Simulation summary

MACE-MPA-0 (machine-learned potential) gives VTiO$_4$ (#8) (+1% strain applied along the [010] axis) an atomic volume of 12 Å³ per atom.
DFT-PBE predicts that ordered HgS$_{0.5}$Se$_{0.5}$ (#156) has an atomic volume of 29 Å³ per atom.